DFT results

| formula | space group | method | remark | ΔH_mix relative to Sc3RuPt2 (P4/mmm) and Zr3RuPt2 (P4/mmm) [meV per atom] |
|---|---|---|---|---|
| ZrSc5Ru2Pt4 | I4/mmm | rev-vdW-DF2 | doubtful: it includes the strain energy of another functional's geometry | 20.69 |